DFT results

At the r²SCAN+rVV10 level, ZrO2(110) (P21/c) on top of Sr4P2O(101) (I4/mmm), coincidence cell 2 shows a work of separation W_sep of 1.45 J m-2, a minimum distance across the interface d_min of 1.98 Å and a potential step due to the interface dipole of 1.57 eV.

At the r²SCAN+rVV10 level, Ta(110) on Al2O3(100) (β-gallia structure) (remark: this method failed a lab check: a work of adhesion's change between two substrates) shows a work of separation W_sep of 0.790 J m-2, an interfacial work of adhesion (bounded above by 2γ of the metal) of 0.792 J m-2 and a Young–Dupré contact angle of 136 deg.

At the r²SCAN+rVV10 level, Pa-3 PdAs2(100) on Fm-3m Ir2P(100) shows a work of separation W_sep of 3.34 J m-2, a minimum distance across the interface d_min of 2.37 Å and a contact potential across the interface of -0.292 eV.

According to r²SCAN+rVV10, Mo2C(010) (Pbcn) on top of Al2O3(01-12) (R-3c) (remark: this method failed a lab check: work of separation) has a work of separation W_sep of 2.76 J m-2.

At the r²SCAN+rVV10 with HSE06 band edges level, MnPt(001) (P4/mmm) on top of Ba2ZrO4(001) (I4/mmm) (remark: this method failed a lab check: a barrier's change between two metals on one substrate) shows a barrier height ΦBn of 3.27 eV and a barrier height ΦBp of 1.34 eV.

At the r²SCAN with hybrid band edges level, the a-Zr0.6Si0.4O1.71N0.19/GaN insulator-semiconductor interface (remark: a learned potential made the glass) shows a hole barrier from GaN into Zr0.6Si0.4O1.71N0.19 of 1.00 eV.

According to r²SCAN+rVV10 with HSE06 band edges, Cu2GeTe3(010) (Imm2) on top of GeO2(100) (P42/mnm) (remark: this method failed a lab check: a barrier's change between two metals on one substrate) has a barrier height ΦBn of -0.116 eV and a barrier height ΦBp of 3.87 eV.

According to r²SCAN+rVV10, Li(110) (Im-3m) on top of MnAl(101) (P4/mmm) has a work of separation W_sep of 1.87 J m-2, a minimum distance across the interface d_min of 2.53 Å and a contact potential across the interface of -1.40 eV.

At the r²SCAN+rVV10 level, Ti2AlN(0001) (P63/mmc) on top of ZnAl2O4(111) (Fd-3m) shows a minimum distance across the interface d_min of 2.07 Å.

According to r²SCAN+rVV10 with HSE06 band edges, PtSn2(110) (Fm-3m) on top of Cu2SiS3(010) (Cc) (remark: this method failed a lab check: a barrier's change between two metals on one substrate) has a barrier height ΦBn of 1.70 eV and a barrier height ΦBp of 0.805 eV.

At the r²SCAN+rVV10 level, Cu(111) (Fm-3m) on top of Mg2Sn(111) (Fm-3m) (remark: this method failed a lab check: work of separation) shows a work of separation W_sep of 1.59 J m-2.

According to a dielectric-dependent hybrid + spin-orbit coupling, the β-In0.25Ga1.75O3–β-In0.5Ga1.5O3 heterointerface, (010) orientation, at the in-plane lattice constant of β-In0.25Ga1.75O3 has an electron barrier from β-In0.25Ga1.75O3 into β-In0.5Ga1.5O3 of -0.231 eV, a theoretical Eg(β-In0.25Ga1.75O3) of 4.75 eV and a theoretical Eg(β-In0.5Ga1.5O3) of 4.45 eV.